Simulation summary

| compound | symmetry | system | theory | remark | result |
|---|---|---|---|---|---|
| low-density amorphous structure of InGaZnO4 at 5.53 grams per cubic centimetre | - | In atom (neighbours O at 2.04, 2.07, 2.13 and 2.14 Å; nearest metal Ga at 3.05 Å; 2.18 Å from the defect) at an O vacancy (charge +2; the missing O was bonded to 1 In, 1 Ga and 1 Zn; nearest metals Ga at 1.8 Å, Zn at 1.8 Å, In at 2.2 Å, Zn at 2.8 Å and Zn at 3.3 Å) | LAK on r2SCAN geometries | such values missed their lab check, which had only other elements; a learned potential made the glass | ¹¹⁵In C_Q 327 MHz; ηQ 0.57 |
| P42/nmc-phase ZrO2 whose cation sites are 6.25% Li and whose O sites are 4.69% vacant, the vacancies compensating the dopant | - | stress-free, one quasi-random Zr30Li2O61 cell | HSE06 | the same calculation in r2SCAN+rVV10 missed its lab check; the tetragonal cell is distorted, and is tetragonal only on average; linear only in small fields | mean static dielectric constant at fixed strain 30.5; lowest principal static dielectric constant at constant strain 24.6; intermediate principal static dielectric constant (strain-clamped) 28.5; largest principal static dielectric constant at fixed strain 38.4 |
| the aqueous cleavage of the Sc-O bond of Sc(OH)2(H2O)-OSc(OH)2(H2O) (a cluster model of Sc2O3) by H3PO4 | - | 3 further explicit waters, etchant at 1 mol/L, a path on which the metal first binds the new group | PBE0-D3(BJ)/SMD//B3LYP-D4 | this method missed its lab check; the change with temperature is unreliable; the metal has fewer neighbors than in many solids, so may react far more easily than its film; the metal may hold too few waters; ωB97M-V's barriers on metals are below measured ones; forms with a further bridge, which can be much lower, were left out | log10 of the reaction rate per bond in 1/s from the Eyring equation at 80 °C with 1 M etchant 5.6; log10 of the reaction rate per bond in 1/s from the Eyring equation at 160 °C with 1 M etchant 6.8 |
| Ruddlesden-Popper phase Sr4Ti3O10 | - | (001) film at -0.5% biaxial strain, space group Cmce, the ideal Ruddlesden-Popper cell's axes a ≤ b | PBEsol | not checked against measurements | lattice parameter along the a axis 3.867 angstrom; cell parameter along the b axis 3.867 angstrom; cell length c 28.119 angstrom; formula unit volume Vfu 210.26 Å³; average cation–anion–cation bond angle between linked octahedra 175.6 ° |
| polar orthorhombic (Pca21) Hf0.5Zr0.5O2 with Ba on 3.12% of the cation sites and compensating vacancies on 1.56% of the O sites | - | (111) film at +3% biaxial strain, one quasi-random Zr16Hf15BaO63 cell, single domain, axis 1 the long one and 3 along the polarization as counted from fluorite | r2SCAN | not checked against measurements | 31 component of the piezoelectric stress tensor e -5.70 C m⁻²; 32 component of the piezoelectric stress tensor e -3.22 C m⁻²; 15 component of the piezoelectric stress tensor e -0.78 C m⁻²; 24 component of the piezoelectric stress tensor e 0.39 C m⁻² |
| second transition state in the aqueous cleavage of the Si-N bond of Si(OH)3-NH2 (a cluster model of silicon nitride) by water (helped by ethylenediamine) | - | 3 further explicit waters, etchant at 1 mol/L, associative path; at this point: H transfer | ωB97M-V/SMD//B3LYP-D4 | - | Si(central)–N(leaving) Wiberg index 0.38; IAO net charge q(Si) of the central atom 1.84 e; IAO-derived partial atomic charge on the N being displaced -0.76 e |
| MgO | - | B on the Mg site (B_Mg), charge +1, B relaxed off the site, no free-carrier scattering, 1e20 defects/cm³ | HSE06 (partly with r2SCAN force constants) + T-matrix and Boltzmann transport | the same calculation in r2SCAN missed its lab check on dopants that give free carriers; the defect's scattering is probably a little low | lattice thermal conductivity at 300 K with a boundary scattering length of 20 nm 15.6 W/m·K; lattice thermal conductivity at 300 K with a boundary scattering length of 100 nm 24.0 W/m·K; lattice thermal conductivity at 300 K with a boundary scattering length of 1000 nm 32.6 W/m·K |
| freestanding (101)-oriented tetragonal Hf0.5Zr0.5O2 (P42/nmc) thin film with a thickness of 5 cation layers | - | indexed on a 3.6 × 3.6 × 5.2 Å cell, Hf and Zr in alternate planes, with 1 × (O replaced by 2 F) on each face per 45 Å² cell | r2SCAN on r2SCAN+rVV10 geometries | not checked against measurements | surface formation energy (mean of both faces, relative to the crystal and free HF and H2O at 0 K) 0.35 J m-2; E_rel w.r.t. bulk monoclinic P21/c, HF(g) and H2O(g) at 0 K 212.8 meV per cation; E_rel of the parent crystal (reference: bulk monoclinic P21/c) 114.1 meV per cation; substitution energy per O replaced with 2 F, relative to the clean slab, with HF as reactant and H2O as by-product (negative if exothermic) -2.604 eV; magnitude of the vacuum-level step across the film 0.03 eV |
| amorphous SiO2 with 4.1 OH per nm² | - | C atom (in C12H34N4Zr; bonded to 3 H and N; one of 4 alike) of reacted Zr(NEtMe)4 (turned into C12H34N4Zr (with H2 from the slab, on O)), coverage 0.69 per nm² | r2SCAN ΔSCF on r2SCAN+rVV10 geometries | its lab check passed, but had no case like this; one small patch, and a learned potential made the glass; the surface is metastable, as it has a lower form; other products may be lower | C 1s core ionization energy (relative to the vacuum level of the surface with no adsorbate, calibrated using one experimental peak) 291.50 eV |
| hydroxylated monoclinic ZrO2 (-111) facet with 4.5 μ-OH groups per nm² | - | C atom (in C2F3O2; bonded to 2 O and C) of reacted CF3COOH (split into C2F3O2 (on Zr) and H (on O)), coverage 0.75 per nm² | r2SCAN+rVV10 | other products may be lower | shortest C-O bond distance 1.23 angstrom; maximum C–O bond length 1.26 angstrom; d(C–C) 1.55 angstrom; height above the topmost non-hydrogen atom of the adsorbate-free surface 1.2 angstrom |
| oxygen interstitial near the heterointerface of an amorphous Al2O3 film on amorphous InGaZn4O7 | - | 2.3 Å into the amorphous Al2O3 from interface 2, bonded to 3 Al at charge 0, bonded to 3 Al at charge -2 | HSE06 | one site in one model; a metastable level; the defect moves or rebonds away from this site; not converged with the cell's size; this method missed its lab check | ε(0/-1) − E_VBM, a-InGaZn4O7 1.86 eV; Ec − E(0/-1), amorphous InGaZn4O7 0.61 eV; ε(0/-1) − E_VBM, a-Al2O3 1.83 eV; Ec − E(0/-1), amorphous Al2O3 3.60 eV; ε(-1/-2) − E_VBM, a-InGaZn4O7 1.41 eV; Ec − E(-1/-2), amorphous InGaZn4O7 1.06 eV |
| the reaction Ru(PhEt)(chd)* → Ru(cyclo[C(CHCH3)CHCHCHCHCH])(chd)* + H* on Ru(0001) precovered with 5.0 O per nm² | - | 1.59 nm² cell, PhEt: ethylbenzene, chd: 1,3-cyclohexadiene | harmonic transition-state theory on RPBE//rev-vdW-DF2 | may be too fast, as any rise to the separated fragments isn't counted; the reactant is unbound in this method, so this means little | 200 °C forward rate constant, log10(k/s⁻¹) 7.4; 300 °C forward rate constant, log10(k/s⁻¹) 8.3; 400 °C forward rate constant, log10(k/s⁻¹) 9.0 |
| gaseous bis(diethylamino)silane (SiH2(NEt2)2) | - | C atom (bonded to 3 H and C; one of 4 alike), isolated molecule | PBEsol ΔSCF on r2SCAN+rVV10 geometries | - | carbon 1s ionisation energy referred to the vacuum level and calibrated against one measured line 290.22 eV; C 1s XPS peak shift in binding energy, referenced to C with 4 bonded H neighbours in CH4 vapour -0.62 eV |
| Cl⁻ formation from gaseous MoCl5(NH2) by electron-induced ion-pair dissociation, leaving MoCl4(NH2)⁺ | - | - | r2SCAN-D4//ωB97X-D3(BJ) | not checked against measurements | thermodynamic threshold (T = 0 K) 6.54 eV |
| Sc substituting for Li at a (11-20)-oriented 180° domain wall in R3c LiNbO3 | - | the Y wall, charge +2, defect at (0.25, 0.25, 0.25) of the non-polar parent's rhombohedral cell, one defect per 82 Å² of wall | HSE06 on r2SCAN+rVV10 geometries | not checked against measurements; uncorrected for its images' field, which can attract the wall | Ea for the wall step through the defect, easier direction 0.639 eV; harder-direction activation barrier for a domain-wall step across the defect 0.693 eV; ΔE_barrier for the DW to pass the defect, overall, easier direction 0.758 eV; overall DW propagation barrier across the defect site (harder direction) 0.760 eV |
| SiC | P6_3mc | N_C at the (0001) double Shockley stacking fault (2SSF) of type (6,2), 4H polytype, Zhdanov numbers counted towards the Si face, charge +1 | r2SCAN (VASP) | - | Bader charge of N at the site nearest the fault plane -2.3 e; closest nitrogen–silicon contact at the position nearest the plane of the fault 1.907 angstrom; off-center displacement of N at the site closest to the fault plane 0.00 angstrom; net atomic charge of N from Bader analysis, far from the fault -2.3 e; shortest nearest-neighbour distance d(N–Si) at a site remote from the fault 1.908 angstrom; off-center displacement of N far from the fault 0.00 angstrom |